PET-OMAD-S (machine-learned potential) predicts that the (100) ZrTiSi2 surface (P21/m, #11) (5.1-Å-thick slab) has a surface energy of 1.93 J/m^2.
In the lab, Zr (α (hcp), P63/mmc) shows a mean surface energy of 1.9 J/m². EAM (force field) gives the (11-20) hcp zirconium surface (11.1-Å-thick slab) a surface energy of 1.52 J/m^2.
DFT-PBEsol gives the (001) rutile tin(IV) oxide surface (P42/mnm, #136) (4.8-Å-thick slab) a surface energy of 2.15 J/m^2.
DFT-PBE gives the (001) C11b tungsten silicide surface (15.7-Å-thick slab) a surface energy of 2.49 J/m^2.
PET-MAD-S 1.6 (machine-learned potential) predicts that the (100) Ga2AlAsSb2 surface (Imm2, #44) (8.6-Å-thick slab) has a surface energy of 0.63 J/m^2.
DFT-PBE gives the (0001) surface of Ni2In3 (P-3m1) (5.4 Å film) a surface energy of 0.92 J/m^2.
DFT-PBE gives the (010) Ga2AlAs3 surface (Imm2, #44) (12.2-Å-thick slab) a surface energy of 0.55 J/m^2.
DFT-PBEsol gives the (11-20) AuAg surface (R-3m, #166) (7.2-Å-thick slab) a surface energy of 1.20 J/m^2.
PET-MAD-S 1.6 (machine-learned potential) predicts that the (11-20) Al2PSb surface (R3m, #160) (12.4-Å-thick slab) has a surface energy of 0.61 J/m^2.
DFT-PBE predicts that the (001) CrB-type ZrNi surface (10.0-Å-thick slab) has a surface energy of 1.85 J/m^2.
PET-OMat-S (machine-learned potential) gives the (100) PtNiGeSi surface (Pmn21, #31) (3.5-Å-thick slab) a surface energy of 1.03 J/m^2.
MACE-MPA-0 (machine-learned potential) gives the (110) surface of RhO2 (P42/mnm) (9.5 Å film) a surface energy of 0.83 J/m^2.
DFT-PBE predicts that the (11-20) Ba2AgAuBi2 surface (P-6m2, #187) (7.5-Å-thick slab) has a surface energy of 0.56 J/m^2.
PBE+D3(BJ) gives the (110) zinc-blende gallium(III) antimonide surface (F-43m, #216) (13.0-Å-thick slab) (remark: doubtful: it includes the strain energy of another functional's geometry) a surface energy of 0.68 J/m^2.
DFT (LDA) gives the (100) MoGeSi surface (Pmn21, #31) (3.4-Å-thick slab) (remark: doubtful: it includes the strain energy of another functional's geometry) a surface energy of 2.25 J/m^2.
PET-OMAD-S (machine-learned potential) gives the (11-20) InBNSb surface (P3m1, #156) (7.2-Å-thick slab) a surface energy of 0.45 J/m^2.
DFT (r2SCAN) gives the (010) GaAl2P2As surface (Imm2, #44) (7.8-Å-thick slab) a surface energy of 0.92 J/m^2.
DFT (r2SCAN) predicts that the (001) pyrite-type palladium diarsenide surface (6.1-Å-thick slab) (remark: doubtful: it includes the strain energy of another functional's geometry) has a surface energy of 0.75 J/m^2.
MACE-MPA-0 (machine-learned potential) gives the (11-20) NiCoSi4 surface (R-3m, #166) (7.6-Å-thick slab) a surface energy of 1.38 J/m^2.
LDA+U gives the (001) rutile-type vanadium difluoride surface (6.6-Å-thick slab) (remark: doubtful: it includes the strain energy of another functional's geometry) a surface energy of 1.40 J/m^2.
DFT (r2SCAN) predicts that the (001) B20 nickel monosilicide surface (6.7-Å-thick slab) has a surface energy of 0.95 J/m^2.
PET-OMat-S (machine-learned potential) gives the (10-10) alpha-NaFeO2-type potassium bismuth disulfide surface (3.6-Å-thick slab) a surface energy of 0.39 J/m^2.
WC predicts that the (010) SnGeO4 surface (Cmmm, #65) (9.8-Å-thick slab) (remark: doubtful: it includes the strain energy of another functional's geometry) has a surface energy of 1.26 J/m^2.
SevenNet-l3i5 (machine-learned potential) predicts that the (11-20) surface of Al2CTe (R3m) (5.4 Å film) has a surface energy of 0.66 J/m^2.